{"formula": "tetragonal Y₂GaAlC", "sg": "P4/mmm", "xc": "DFT-r2SCAN", "Y-site V_zz [×10²¹ V/m²]": -15.2, "EFG asymmetry parameter η at the Y site": 0.11, "Al-site V_zz [×10²¹ V/m²]": -6.18, "EFG asymmetry parameter η at the Al site": 0.00, "abs(C_Q) for Al [MHz]": 21.9, "max. NQR freq. (Al) [MHz]": 6.57}
{"formula": "monoclinic Mg₅SnCl₁₂", "sg": "C2/m", "xc": "r2SCAN+rVV10", "Sn-site V_zz [×10²¹ V/m²]": 3.36, "EFG asymmetry parameter η at the Sn site": 0.01}
{"formula": "orthorhombic Ni₂PdGe₂", "sg": "Immm", "xc": "DFT-r2SCAN", "Ni-site V_zz [×10²¹ V/m²]": 2.34, "EFG asymmetry parameter η at the Ni site": 0.39, "abs(C_Q) for Ni [MHz]": 9.15, "max. NQR freq. (Ni) [MHz]": 4.69, "Pd-site V_zz [×10²¹ V/m²]": 6.77, "EFG asymmetry parameter η at the Pd site": 0.23}
{"formula": "tetragonal CaYON", "sg": "P4/mmm", "xc": "DFT-r2SCAN", "Ca-site V_zz [×10²¹ V/m²]": -3.35, "EFG asymmetry parameter η at the Ca site": 0.00, "abs(C_Q) for Ca [MHz]": 3.31, "max. NQR freq. (Ca) [MHz]": 0.709, "Y-site V_zz [×10²¹ V/m²]": 10.3, "EFG asymmetry parameter η at the Y site": 0.00}
{"formula": "orthorhombic BaCeAuSe₂S", "sg": "Cmcm", "xc": "r2SCAN+rVV10", "S-site V_zz [×10²¹ V/m²]": -7.44, "EFG asymmetry parameter η at the S site": 1, "abs(C_Q) for S [MHz]": 12.5, "max. NQR freq. (S) [MHz]": 7.20}
{"formula": "trigonal ordered Ba₀.₅Sr₀.₅AgBi", "sg": "P3̄m1", "xc": "r2SCAN+rVV10", "Ba-site V_zz [×10²¹ V/m²]": 0.29, "EFG asymmetry parameter η at the Ba site": 0.00, "abs(C_Q) for Ba [MHz]": 1.66, "max. NQR freq. (Ba) [MHz]": 0.830, "Sr-site V_zz [×10²¹ V/m²]": 0.43, "EFG asymmetry parameter η at the Sr site": 0.00}
{"formula": "hexagonal Hf₃Rh₂CuZn₃", "sg": "P6̄2m", "xc": "DFT-r2SCAN", "Cu-site V_zz [×10²¹ V/m²]": 2.43, "EFG asymmetry parameter η at the Cu site": 0.00, "abs(C_Q) for Cu [MHz]": 12.9, "max. NQR freq. (Cu) [MHz]": 6.47, "Zn-site V_zz [×10²¹ V/m²]": 2.22, "EFG asymmetry parameter η at the Zn site": 0.85}
{"formula": "monoclinic Y₃SbO₃", "sg": "C2/m", "xc": "DFT-r2SCAN", "Sb-site V_zz [×10²¹ V/m²]": 3.47, "EFG asymmetry parameter η at the Sb site": 0.22, "abs(C_Q) for Sb [MHz]": 45.5, "max. NQR freq. (Sb) [MHz]": 13.5}
{"formula": "La2Au3GaAl4", "sg": "P-4m2", "xc": "DFT-r2SCAN", "La-site V_zz [×10²¹ V/m²]": 6.75, "EFG asymmetry parameter η at the La site": 0.58, "abs(C_Q) for La [MHz]": 33.6, "max. NQR freq. (La) [MHz]": 6.95, "Ga-site V_zz [×10²¹ V/m²]": -8.95, "EFG asymmetry parameter η at the Ga site": 0.00}
{"formula": "Fe4Rh", "sg": "C2/m", "xc": "DFT-r2SCAN", "Rh-site V_zz [×10²¹ V/m²]": -2.25, "EFG asymmetry parameter η at the Rh site": 0.38}
{"formula": "monoclinic Ca₃PdSi₃", "sg": "C2/m", "xc": "DFT-r2SCAN", "Pd-site V_zz [×10²¹ V/m²]": 6.74, "EFG asymmetry parameter η at the Pd site": 0.37, "abs(C_Q) for Pd [MHz]": 108, "max. NQR freq. (Pd) [MHz]": 31.5}
{"formula": "trigonal W₂MoSe₂S₄", "sg": "P3m1", "xc": "r2SCAN+rVV10", "Mo-site V_zz [×10²¹ V/m²]": -5.43, "EFG asymmetry parameter η at the Mo site": 0.00, "abs(C_Q) for Mo [MHz]": 2.89, "max. NQR freq. (Mo) [MHz]": 0.866}
{"formula": "tetragonal LaIn₂Al", "sg": "P4/mmm", "xc": "DFT-r2SCAN", "La-site V_zz [×10²¹ V/m²]": 1.31, "EFG asymmetry parameter η at the La site": 0.00, "abs(C_Q) for La [MHz]": 6.53, "max. NQR freq. (La) [MHz]": 1.40, "In-site V_zz [×10²¹ V/m²]": 11.1, "EFG asymmetry parameter η at the In site": 0.10}
{"formula": "monoclinic CsAgYBr₆", "sg": "C2", "xc": "r2SCAN+rVV10", "Cs-site V_zz [×10²¹ V/m²]": -4.17, "EFG asymmetry parameter η at the Cs site": 0.05, "abs(C_Q) for Cs [MHz]": 0.346, "max. NQR freq. (Cs) [MHz]": 0.074, "Ag-site V_zz [×10²¹ V/m²]": -5.52, "EFG asymmetry parameter η at the Ag site": 0.01}
{"formula": "trigonal Cs₃Ag₂PbCl₉", "sg": "P3̄m1", "xc": "r2SCAN+rVV10", "Ag-site V_zz [×10²¹ V/m²]": -0.02}
{"formula": "trigonal Rb₂PtC₂", "sg": "P3̄m1", "xc": "DFT-r2SCAN", "Rb-site V_zz [×10²¹ V/m²]": 6.28, "EFG asymmetry parameter η at the Rb site": 0.00, "abs(C_Q) for Rb [MHz]": 20.3, "max. NQR freq. (Rb) [MHz]": 10.1, "C-site V_zz [×10²¹ V/m²]": -4.59, "EFG asymmetry parameter η at the C site": 0.00}
{"formula": "K3LaEr2Se6", "sg": "C2/m", "xc": "r2SCAN+rVV10", "La-site V_zz [×10²¹ V/m²]": 4.90, "EFG asymmetry parameter η at the La site": 0.00, "abs(C_Q) for La [MHz]": 24.4, "max. NQR freq. (La) [MHz]": 5.23}
{"formula": "hexagonal LaHfNi₄Al₂", "sg": "P6̄m2", "xc": "DFT-r2SCAN", "La-site V_zz [×10²¹ V/m²]": -17.1, "EFG asymmetry parameter η at the La site": 0.00, "abs(C_Q) for La [MHz]": 85.1, "max. NQR freq. (La) [MHz]": 18.2, "Hf-site V_zz [×10²¹ V/m²]": -12.3, "EFG asymmetry parameter η at the Hf site": 0.00}
{"formula": "orthorhombic Eu₃Sc₂O₇", "sg": "Cmc2₁", "xc": "DFT-r2SCAN", "Sc-site V_zz [×10²¹ V/m²]": 1.19, "EFG asymmetry parameter η at the Sc site": 0.76, "abs(C_Q) for Sc [MHz]": 6.34, "max. NQR freq. (Sc) [MHz]": 1.28}
{"formula": "AuIn2Se4", "sg": "I-4", "xc": "r2SCAN+rVV10", "Se-site V_zz [×10²¹ V/m²]": -11.7, "EFG asymmetry parameter η at the Se site": 0.21}
{"formula": "triclinic AgPdCl₂F₄", "sg": "P1̄", "xc": "DFT-r2SCAN", "Ag-site V_zz [×10²¹ V/m²]": 11.2, "EFG asymmetry parameter η at the Ag site": 0.77, "Cl-site V_zz [×10²¹ V/m²]": -21.4, "EFG asymmetry parameter η at the Cl site": 0.99, "abs(C_Q) for Cl [MHz]": 42.3, "max. NQR freq. (Cl) [MHz]": 24.4}
{"formula": "rhombohedral Nb₃V₃Sb₂", "sg": "R32", "xc": "DFT-r2SCAN", "Nb-site V_zz [×10²¹ V/m²]": 1.82, "EFG asymmetry parameter η at the Nb site": 0.53, "abs(C_Q) for Nb [MHz]": 14.1, "max. NQR freq. (Nb) [MHz]": 2.29, "V-site V_zz [×10²¹ V/m²]": -2.03, "EFG asymmetry parameter η at the V site": 0.16}
{"formula": "EuBe3O4", "sg": "P-62c", "xc": "DFT-r2SCAN", "Eu-site V_zz [×10²¹ V/m²]": -9.45, "EFG asymmetry parameter η at the Eu site": 0.00, "abs(C_Q) for Eu [MHz]": 206, "max. NQR freq. (Eu) [MHz]": 61.9}
{"formula": "orthorhombic VCr₂Si₆", "sg": "C222", "xc": "DFT-r2SCAN", "V-site V_zz [×10²¹ V/m²]": -2.45, "EFG asymmetry parameter η at the V site": 0.45, "abs(C_Q) for V [MHz]": 3.08, "max. NQR freq. (V) [MHz]": 0.646, "Cr-site V_zz [×10²¹ V/m²]": -2.41, "EFG asymmetry parameter η at the Cr site": 0.10}
{"formula": "cubic magnesium nitrate", "sg": "Pa3̄", "xc": "DFT-r2SCAN", "Mg-site V_zz [×10²¹ V/m²]": -0.193, "EFG asymmetry parameter η at the Mg site": 0.00, "abs(C_Q) for Mg [MHz]": 0.931, "max. NQR freq. (Mg) [MHz]": 0.279, "N-site V_zz [×10²¹ V/m²]": -0.76, "EFG asymmetry parameter η at the N site": 0.00}
{"formula": "orthorhombic Y₄RhS₃", "sg": "Cmmm", "xc": "DFT-r2SCAN", "Rh-site V_zz [×10²¹ V/m²]": -3.79, "EFG asymmetry parameter η at the Rh site": 0.15}
{"formula": "TlSe-type thallium monosulfide", "xc": "r2SCAN+rVV10", "S-site V_zz [×10²¹ V/m²]": -11.3, "EFG asymmetry parameter η at the S site": 0.52, "abs(C_Q) for S [MHz]": 19.0, "max. NQR freq. (S) [MHz]": 9.91}
{"formula": "Mg2UMoO6", "sg": "R3", "xc": "r2SCAN+U", "Mo-site V_zz [×10²¹ V/m²]": 0.53, "EFG asymmetry parameter η at the Mo site": 0.00, "abs(C_Q) for Mo [MHz]": 0.282, "max. NQR freq. (Mo) [MHz]": 0.085}
{"formula": "hexagonal Mg₆PdIn₂", "sg": "P6̄2m", "xc": "DFT-r2SCAN", "Pd-site V_zz [×10²¹ V/m²]": 1.66, "EFG asymmetry parameter η at the Pd site": 0.00, "abs(C_Q) for Pd [MHz]": 26.5, "max. NQR freq. (Pd) [MHz]": 7.95, "In-site V_zz [×10²¹ V/m²]": 12.4, "EFG asymmetry parameter η at the In site": 0.00}
{"formula": "triclinic CuCrO₃", "sg": "P1̄", "xc": "r2SCAN+U", "Cu-site V_zz [×10²¹ V/m²]": -14.2, "EFG asymmetry parameter η at the Cu site": 0.09, "abs(C_Q) for Cu [MHz]": 75.5, "max. NQR freq. (Cu) [MHz]": 37.8, "Cr-site V_zz [×10²¹ V/m²]": 5.24, "EFG asymmetry parameter η at the Cr site": 0.91}
{"formula": "La3Co3Ag", "sg": "P63/m", "xc": "DFT-r2SCAN", "La-site V_zz [×10²¹ V/m²]": 11.5, "EFG asymmetry parameter η at the La site": 0.28, "abs(C_Q) for La [MHz]": 57.3, "max. NQR freq. (La) [MHz]": 12.2, "Co-site V_zz [×10²¹ V/m²]": 1.58, "EFG asymmetry parameter η at the Co site": 0.87}
{"formula": "hexagonal ordered Cr₂Sn₀.₅Ge₀.₅N", "sg": "P6̄m2", "xc": "DFT-r2SCAN", "Sn-site V_zz [×10²¹ V/m²]": -22.3, "EFG asymmetry parameter η at the Sn site": 0.00, "Ge-site V_zz [×10²¹ V/m²]": -14.8, "EFG asymmetry parameter η at the Ge site": 0.00, "abs(C_Q) for Ge [MHz]": 70.3, "max. NQR freq. (Ge) [MHz]": 11.7}